{"formula": "substitutional Cl on the O site in amorphous Ga-Zn-O (Ga:Zn = 1:1)", "case": "at the oxygen site bound to gallium at 1.84 and 1.89 Å and to zinc at 1.91 Å before defect formation", "xc": "HSE06 (relaxed in HSE06)", "remark": "a learned potential made the glass; not checked against measurements; one site in one model; one of its charges may have a lower form; includes a lasting rearrangement of the glass", "charge-state transition level (1+/1-) under the CBM [eV]": 0.08}
{"formula": "4H-SiC(0001) surface with every top-layer Si capped by one H, after 9.2 H per nm² are exchanged for Cl", "case": "surface unit cell of 0.98 nm²", "xc": "rev-vdW-DF2//r2SCAN+rVV10", "remark": "a rebuilt layer, which a real surface needn't reach; on the hexagonally stacked one of this polytype's two terraces; r2SCAN+rVV10 missed its lab check on level shifts", "vacuum-level shift ΔE_vac from the unmodified surface, with the slab-interior potential as reference [eV]": 0.57}
{"formula": "clean m-ZrO2(001)", "case": "etch step CH2F2(g) → CH2F (on 1 O and 1 Zr) + F (on 2 Zr), with the surface's Zr-O parted (CH2F2 breaking its C-F bond), surface unit cell of 1.07 nm²", "xc": "rev-vdW-DF2//r2SCAN+rVV10", "remark": "not checked against measurements; the surface is metastable, as it has a lower form", "intrinsic barrier from the adsorbed state [eV]": 1.06, "transition state energy with respect to the separated reactants [eV]": 0.47, "reverse barrier [eV]": 3.48}
{"formula": "MgCp2 adsorbed on Si(100)-(2×1), with one F on each dimer atom", "case": "coverage 0.85 per nm², intact", "xc": "r2SCAN+rVV10", "shortest nonbonded distance from Mg of the adsorbed species to F of the substrate surface [Å]": 3.48}
{"formula": "HfO2", "sg": "No. 137", "case": "point defect Co_i", "xc": "G₀W₀@r2SCAN + r2SCAN relaxation energies", "remark": "a lower state may be missing; less sure for a partly filled d or f shell; the host's gap may be too narrow; not converged with the cell's size; not checked against measurements", "charge-state transition level (6+/5+) referenced to the VBM [eV]": 1.50, "charge-state transition level (5+/3+) referenced to the VBM [eV]": 2.23}
{"formula": "OH⁻-mediated breaking of the Si–H bond of SiH(NH2)2–H in water (cluster model for H-rich nitride or polysilazane)", "case": "microsolvated by 3 extra waters, 1 mol/L etchant, associative route, not the most favorable path found", "xc": "DLPNO-CCSD(T)/CBS//B3LYP-D4 plus ωB97M-V/SMD solvation", "remark": "this method missed its lab check", "overall free-energy barrier ΔG‡ (25 °C, largest climb from the reactants or any earlier minimum) [kJ mol⁻¹]": 73.0}
{"formula": "amorphous In-Ga-Zn-O (In:Ga:Zn = 3:1:1)", "case": "O atom (bonded to 2 In and 2 Ga; 2.91 Å from the defect) at interstitial H (charge +1; as a hydroxyl; nearest metals Ga at 2.4 Å, Zn at 2.4 Å, Zn at 2.7 Å, In at 3.0 Å and In at 3.2 Å)", "xc": "r2SCAN", "remark": "such values missed their lab check; a learned potential made the glass", "¹⁷O quadrupole coupling constant (C_Q) [MHz]": 2.72, "asymmetry parameter of the nuclear quadrupole interaction": 0.47}
{"formula": "ZnO", "case": "point defect Os_Zn, μ_tot(q = +2) = 2 μB, μ_tot(q = +1) = 3 μB, q = +2 in a metastable atomic configuration", "xc": "r2SCAN + one-dimensional multiphonon theory with HSE06 coupling", "remark": "a lower electronic state was found; the spin is unsure; from an extrapolated curve; other routes probably dominate; such values missed their lab check badly, and real capture can be far faster", "direct non-radiative multiphonon capture cross-section for electrons at 300 K, defect initially in charge state +2 [cm²]": 3.8e-17}
{"formula": "Zr–O bond-breaking reaction of the ZrO2 model cluster Zr(OH)3-OZr(OH)3 with HO2⁻ (O–O bond retained) in water", "case": "with 3 extra explicit water molecules and 1 M etchant, route where the new group first attaches to the metal", "xc": "ωB97M-V/C-PCM//B3LYP-D4", "remark": "this method missed its lab check; the metal has fewer neighbors than in many solids, so may react far more easily than its film; the metal may hold too few waters; ωB97M-V's barriers on metals are below measured ones; forms with a further bridge, which can be much lower, were left out", "overall free-energy barrier ΔG‡ (25 °C, largest climb from the reactants or any earlier minimum) [kJ mol⁻¹]": 43.4, "log10(k_Eyring/s⁻¹) per bond at 25 °C with 1 mol/L etchant": 5.2}
{"formula": "fluorine-passivated α-Al2O3(0001) with 15.3 fluorine atoms per nm²", "case": "ligand transfer F* + Al(CH3)3 → CH3* + AlF(CH3)2, which hands CH3 to a top Al atom (originally bonded to 3 O and 3 F; already with 2 CH3 in place of as many F), surface unit cell of 1.37 nm²", "xc": "rev-vdW-DF2//r2SCAN+rVV10", "remark": "not checked against measurements; a surface atom is also pulled from its site; other bonds change too", "ΔE_r from isolated reactants to desorbed products [eV]": 1.15, "E(adsorbed products) − E(separated reactants) [eV]": 0.26, "ΔE_des of the gaseous product [eV]": 0.88}
{"formula": "amorphous Ga-Zn mixed oxide with a molar Ga-to-Zn ratio of 1:2", "case": "O atom (neighbours Zn at 1.91 Å (which has 4 O), Zn at 1.91 Å (4 O), Zn at 1.95 Å (4 O)), quenched structure 4, no defects, broadening of 1 eV, energy axis shifted so the ZnO peak matches experiment", "xc": "LAK with a full core hole on r2SCAN geometries", "remark": "not checked against measurements; a learned potential made the glass", "cross section at the 1st of 4 maxima in the O K-edge NEXAFS spectrum [Mb]": 1.03, "σ_peak (O K-edge, 2nd of 4 peaks) [Mb]": 0.96, "O K-edge XAS peak height (absolute cross section, 3rd of 4 peaks) [Mb]": 0.45, "O K-edge XAS intensity at the top of peak 4 of 4 (as a cross section) [Mb]": 0.42}
{"formula": "atomic oxygen on the (211) surface of iridium precovered with 1.6 ethylcyclopentadienyl groups per square nanometer", "case": "1.82 nm² surface supercell", "xc": "RPBE//rev-vdW-DF2", "remark": "the same calculation in rev-vdW-DF2 missed its lab check on clean surfaces", "energy of formation from H2O(g) and H2(g) [eV]": -0.08}
{"formula": "gas-phase dissociation GeMe2(tBu) → GeMe(tBu) + CH3", "xc": "CCSD(T)//ωB97X-D3(BJ)", "remark": "not checked against measurements", "bond dissociation energy at 0 K [eV]": 2.14}
{"formula": "amorphous In-Ga-Zn-O (In:Ga:Zn = 2:1:3)", "case": "O atom (bonded to 1 In, 2 Ga and 1 Zn; 3.05 Å from the defect) at interstitial H (charge -1; as a hydroxyl; nearest metals Zn at 2.3 Å, In at 2.5 Å, Zn at 2.6 Å, In at 2.8 Å and In at 2.8 Å)", "xc": "LAK on r2SCAN geometries", "remark": "such values missed their lab check; a learned potential made the glass; it may ionize in a larger cell; metals trap two of the electrons, and in HSE06 such forms are almost never as stable as charge +1", "¹⁷O quadrupole coupling constant (C_Q) [MHz]": 1.83}
{"formula": "3C-SiC:Pb (F-43m, [Pb] = 3.0×10²¹ cm⁻³, 6.25% of Si sites)", "case": "without spin-orbit coupling, periodic arrangement of neutral dopant atoms, undoped bulk r2SCAN cell dimensions", "xc": "r2SCAN", "remark": "not checked against measurements", "shift of the valence band maximum on doping, referenced to the host atomic cores [eV]": 0.046, "VBM spectral weight [%]": 81, "lead character of the valence band edge [%]": 6.3, "ΔE_C on doping (host-core aligned) [eV]": 0.123, "band-unfolding weight of the CBM state [%]": 91, "lead character of the conduction band edge [%]": 6.2}
{"formula": "zincblende SiGe", "case": "point defect Cd_Si, an ordered alloy, charge -1, spin 1/2, about Cs symmetry, nucleus: Cd with 4 Ge at 2.51 to 2.63 Å, part of the defect, 2.63 Å from the atom with the most spin", "xc": "HSE06", "remark": "sensitive to the k-mesh; the isotropic part lacks core polarization", "smallest-magnitude principal value of the ¹¹¹Cd hyperfine tensor [MHz]": -4.17, "intermediate-magnitude principal value of the ¹¹¹Cd hyperfine tensor [MHz]": 175, "principal component of the ¹¹¹Cd A tensor largest in absolute value [MHz]": 177}